Simulation summary

V_N–2F complex near the Al2O3/Al0.25Ga0.75N(0001) interface, 1.5 Å into the Al0.25Ga0.75N from interface 1, the Ga face, (0001), of Al0.25Ga0.75N against Al2O3 by HISS (remark: one site in one model; the defect moves or rebonds away from this site; a lower state of another sort isn't counted; includes a wider rearrangement of the stack; not checked against measurements) => E_bind (positive = bound) referenced to 2 F atoms in vacuum, EF = EV of Al0.25Ga0.75N 4.57 eV
O vacancy with 2 added F atoms near the monoclinic HfO2(001)/amorphous SiO2 interface, 5.9 Å into the monoclinic HfO2 from interface 1 by r2SCAN (remark: one site in one model; its depth differs with its charge; not checked against measurements) => binding energy of 2 F relative to free atoms (positive = bound), in charge state +1 before and after 9.42 eV, binding energy of 2 F relative to free atoms (positive = bound), in charge state 0 before and after 12.08 eV, binding energy of 2 F relative to free atoms (positive = bound), in charge state -1 before and after 11.89 eV, binding energy of 2 F relative to free atoms (positive = bound), in charge state -2 before and after 11.84 eV, binding energy (positive if bound) relative to 2 free F atoms (Fermi level at the VBM of monoclinic HfO2) 6.61 eV, binding energy (positive if bound) relative to 2 free F atoms (Fermi level at mid-gap of monoclinic HfO2) 10.53 eV
oxygen vacancy with 2 incorporated fluorine atoms near the interface of amorphous HfO2 on amorphous Al2O3, 0.1 Å into the amorphous Al2O3 from interface 1 by r2SCAN (remark: one site in one model; includes a wider rearrangement of the stack; its depth differs with its charge; not checked against measurements) => binding energy of 2 F relative to free atoms (positive = bound), in charge state 0 before and after 13.74 eV, binding energy of 2 F relative to free atoms (positive = bound), with the Fermi level at the conduction band minimum of amorphous HfO2 13.36 eV
regular Si–Si bond carrying 2 additional F atoms, near the SiO2/Si-strained Si0.75Ge0.25(001) interface, 1.5 Å into the Si0.75Ge0.25 from interface 1 by HISS (remark: one site in one model; includes a wider rearrangement of the stack; its depth differs with its charge; not checked against measurements) => binding energy of 2 F relative to free atoms (positive = bound), in charge state 0 before and after 9.11 eV, E_bind (positive = bound) referenced to 2 F atoms in vacuum, EF = EV of Si0.75Ge0.25 9.11 eV, energy released on binding 2 free F atoms, EF at mid-gap of Si0.75Ge0.25 9.11 eV, E_bind (positive = bound) referenced to 2 F atoms in vacuum, EF = EC of Si0.75Ge0.25 9.11 eV